DFT results

Formula & Symmetry & Functional & Lattice parameter a [Å] & b lattice parameter [Å] & Length of lattice vector c [Å] \\
\hline
ZnSr2O3 & Pnma & DFT-r2SCAN & 7.222 & 3.485 & 13.92 \\